{"formula": "CdCu2Zn4 intermetallic", "sg": "I4/mmm", "xc": "PBEsol", "volume [Å³/atom]": 14.3}